Calculated properties

crystal; symmetry; functional; density of states within about 0.4 eV of the Fermi level [states/eV per atom]
Lu₅Ir₂; C2/c; BLYP; 0.866